Computed values

G0W0 from r2SCAN predicts that TiMoN2 (Pmmn) has a τ$_e$ at 2 eV (G₀W₀) of 8.9 fs, a G₀W₀ IMFP for 2 eV electrons of 2.2 nm, a G₀W₀ IMFP for 5 eV electrons of 0.5 nm, a τ$_h$ at 2 eV (G₀W₀) of 4.8 fs and an inelastic mean free path (IMFP) of 2 eV holes from G₀W₀ of 2.1 nm.